First-principles data

Task: estimate the r²SCAN+U result for Ba3Fe2Ta6O21 (No. 15).
Answer: bulk modulus 144 GPa

Task: estimate the r²SCAN+rVV10 result for LiMgMnIn13GaAs16 (No. 5).
Answer: bulk modulus 59 GPa

Task: estimate the r²SCAN+rVV10 result for Ba3Sr2(BO3)3Br (C2221).
Answer: bulk modulus 72 GPa

Task: estimate the r²SCAN result for Ta5Ga2Sn (No. 69).
Answer: bulk modulus 190 GPa

Q: What does r²SCAN give for Co2FeAl (No. 123)?
A: The bulk modulus is 202 GPa.

Task: estimate the r²SCAN+rVV10 result for ordered Mg0.5Zn0.5BeSe2 (No. 7).
Answer: bulk modulus 69 GPa

Task: estimate the r²SCAN result for Zr2Cu2As3 (R-3m).
Answer: bulk modulus 121 GPa

Task: estimate the r²SCAN+rVV10 result for GeSb2O6 (No. 149).
Answer: bulk modulus 162 GPa

Q: What does r²SCAN give for Ti2Ge (No. 139)?
A: The bulk modulus is 130 GPa.

Q: What does r²SCAN give for Cs5NiAs2 (No. 164)?
A: The bulk modulus is 9 GPa.

Task: estimate the r²SCAN+rVV10 result for Cs4Hf5O12 (P-3m1).
Answer: bulk modulus 82 GPa

Q: What does r²SCAN give for Cs2ZrTe3O12 (No. 166)?
A: The bulk modulus is 121 GPa.

Q: What does r²SCAN give for ThPt12 (No. 166)?
A: The bulk modulus is 234 GPa.

Q: What does r²SCAN+rVV10 give for PtSbAs (No. 198)?
A: The bulk modulus is 138 GPa.

Q: What does r²SCAN give for HfMnBi (No. 129)?
A: The bulk modulus is 85 GPa.

Task: estimate the r²SCAN result for Zr3Al2Ge (No. 63).
Answer: bulk modulus 119 GPa

Task: estimate the r²SCAN+rVV10 result for SiTeS (Cc).
Answer: bulk modulus 25 GPa

Q: What does r²SCAN give for YUO4 (No. 70)?
A: The bulk modulus is 175 GPa.

Q: What does r²SCAN+rVV10 give for Y5Ge4Se14 (No. 1)?
A: The bulk modulus is 46 GPa.

Task: estimate the r²SCAN result for ZnTi(BO3)2 (No. 148).
Answer: bulk modulus 175 GPa

Task: estimate the r²SCAN result for RuBe2H6 (No. 148).
Answer: bulk modulus 42 GPa

Q: What does GGA-PBEsol give for NiAlGe (No. 216)?
A: The bulk modulus is 134 GPa.

Task: estimate the r²SCAN result for Ta6NiPd (Pm-3).
Answer: bulk modulus 217 GPa

Q: What does r²SCAN+rVV10 give for Ni3CrO4(SeO4)2 (No. 2)?
A: The bulk modulus is 92 GPa.

Q: What does r²SCAN give for layered LiNbO2?
A: The bulk modulus is 160 GPa.

Task: estimate the r²SCAN result for BaSi2O5 (P21/c).
Answer: bulk modulus 89 GPa

Task: estimate the r²SCAN+rVV10 result for ZrSiSe (No. 139).
Answer: bulk modulus 102 GPa
Experiment gives ZrSiSe (tetragonal P4/nmm) a bulk modulus of 80 GPa (298 K, Birch-Murnaghan fit, B0' = 16, high-pressure synchrotron XRD).

Q: What does r²SCAN+rVV10 give for Ba2Pt3Ge3 (P63/mcm)?
A: The bulk modulus is 74 GPa.

Task: estimate the r²SCAN result for GaRh3O6 (No. 146).
Answer: bulk modulus 244 GPa

Task: estimate the r²SCAN result for ordered Cu2Cd0.5Zn0.5GeO4 (No. 3).
Answer: bulk modulus 150 GPa

Task: estimate the r²SCAN+U result for SrV4O8 (No. 12).
Answer: bulk modulus 83 GPa

Q: What does r²SCAN give for LaCuSb (No. 194)?
A: The bulk modulus is 71 GPa.